Formula, Symmetry, Case, Functional, Average nearest-neighbor distance ⟨dNN⟩ [Å], Shortest P–neighbor distance in the first coordination shell [Å], Maximum first-shell bond length around phosphorus [Å]
Al2PAs, "R3m, No. 160", "+1.5% uniaxial strain along [11-20], other dimensions held", DFT-PBE, 2.416, 2.392, 2.433